Simulation summary

crystal, symmetry, case, method, result
xenotime-type LuPO4, -, T/K = 300, r2SCAN, cubic forces at classical thermal displacements percent of harmonic 13; four phonon percent of heat carrying phonons scattering 5; tunnelling percent of conductivity 2
YScS3, Pnma, at 300 K, r2SCAN, cubic forces at classical thermal displacements percent of harmonic 17; four phonon percent of heat carrying phonons scattering 14; tunnelling percent of conductivity 16
Ba5P2O2, No. 46, T/K = 300, r2SCAN+rVV10, cubic forces at classical thermal displacements percent of harmonic 20; four phonon percent of heat carrying phonons scattering 19; tunnelling percent of conductivity 36
Nd4N2Se3, No. 15, T/K = 600, r2SCAN, cubic forces at classical thermal displacements percent of harmonic 23; four phonon percent of heat carrying phonons scattering 18; tunnelling percent of conductivity 25
LaWN3, No. 161, T/K = 600, r2SCAN, cubic forces at classical thermal displacements percent of harmonic 18; four phonon percent of heat carrying phonons scattering 11; tunnelling percent of conductivity 17
FeSn2(BO3)2, No. 12, T/K = 300, r2SCAN+U+rVV10, cubic forces at classical thermal displacements percent of harmonic 14; four phonon percent of heat carrying phonons scattering 10; tunnelling percent of conductivity 10
MgRuIrO6, No. 163, T/K = 600, r2SCAN, cubic forces at classical thermal displacements percent of harmonic 22; four phonon percent of heat carrying phonons scattering 4; tunnelling percent of conductivity 6
AlCr5S8, F-43m, at 600 K, r2SCAN, cubic forces at classical thermal displacements percent of harmonic 24; four phonon percent of heat carrying phonons scattering 7; tunnelling percent of conductivity 4
tungstenite (WS2), No. 194, T/K = 300, r2SCAN+rVV10, cubic forces at classical thermal displacements percent of harmonic 12; four phonon percent of heat carrying phonons scattering 5; tunnelling percent of conductivity 0.00
LaAu2(SO4)4, No. 12, T/K = 300, r2SCAN, cubic forces at classical thermal displacements percent of harmonic 13; four phonon percent of heat carrying phonons scattering 18; tunnelling percent of conductivity 13
MgSi(BO3)2, R-3, at 600 K, r2SCAN, cubic forces at classical thermal displacements percent of harmonic 15; four phonon percent of heat carrying phonons scattering 7; tunnelling percent of conductivity 6
CaMg2AsP, No. 156, T/K = 600, r2SCAN, cubic forces at classical thermal displacements percent of harmonic 25; four phonon percent of heat carrying phonons scattering 10; tunnelling percent of conductivity 5
La3BiO7, Cmcm, at 300 K, r2SCAN, cubic forces at classical thermal displacements percent of harmonic 15; four phonon percent of heat carrying phonons scattering 15; tunnelling percent of conductivity 14
MgZn7Se8, No. 216, T/K = 300, r2SCAN, cubic forces at classical thermal displacements percent of harmonic 21; four phonon percent of heat carrying phonons scattering 15
Sr3ScRhO6, No. 167, T/K = 600, r2SCAN, cubic forces at classical thermal displacements percent of harmonic 20; four phonon percent of heat carrying phonons scattering 11; tunnelling percent of conductivity 17
AgCuHgGeS4, No. 82, T/K = 300, r2SCAN, cubic forces at classical thermal displacements percent of harmonic 23; four phonon percent of heat carrying phonons scattering 31; tunnelling percent of conductivity 14
Sr2ZnSbN, No. 11, T/K = 300, r2SCAN+rVV10, cubic forces at classical thermal displacements percent of harmonic 19; four phonon percent of heat carrying phonons scattering 8; tunnelling percent of conductivity 4
GeAsP, No. 4, T/K = 600, r2SCAN+rVV10, cubic forces at classical thermal displacements percent of harmonic 21; four phonon percent of heat carrying phonons scattering 11; tunnelling percent of conductivity 0.00
NaNiIO6, No. 149, T/K = 300, r2SCAN, cubic forces at classical thermal displacements percent of harmonic 13; four phonon percent of heat carrying phonons scattering 11; tunnelling percent of conductivity 1
BiMgIrO6, No. 163, T/K = 600, r2SCAN, cubic forces at classical thermal displacements percent of harmonic 20; four phonon percent of heat carrying phonons scattering 13; tunnelling percent of conductivity 15
AsP, No. 166, T/K = 600, r2SCAN+rVV10, cubic forces at classical thermal displacements percent of harmonic 24; four phonon percent of heat carrying phonons scattering 25; tunnelling percent of conductivity 1
SbTeSe, No. 12, T/K = 300, r2SCAN+rVV10, cubic forces at classical thermal displacements percent of harmonic 20; four phonon percent of heat carrying phonons scattering 12; tunnelling percent of conductivity 10
FeScIn2O6, No. 146, T/K = 300, r2SCAN+U, cubic forces at classical thermal displacements percent of harmonic 16; four phonon percent of heat carrying phonons scattering 4; tunnelling percent of conductivity 3
GeIrS, No. 14, T/K = 300, r2SCAN, cubic forces at classical thermal displacements percent of harmonic 13; four phonon percent of heat carrying phonons scattering 2; tunnelling percent of conductivity 0.00